DFT results

Task: estimate the HSE06 on r2SCAN geometries result for an O atom (neighbours Ga at 1.82 Å (which has 4 O), Ga at 1.88 Å (4 O), In at 2.28 Å (6 O); 2.59 Å from the defect) at an O vacancy (charge 0; the missing O was bonded to 2 In and 1 Ga; nearest metals In at 1.7 Å, In at 2.1 Å, Ga at 2.4 Å, Ga at 3.1 Å and Ga at 3.4 Å) in a-InGaZnO4 model prepared by cooling at 270 K/ps (remark: such values missed their lab check; a learned potential made the glass; the structure isn't a minimum in HSE06).
Answer: ¹⁷O QCC (C_Q) 6.10 MHz and quadrupole asymmetry parameter η 0.51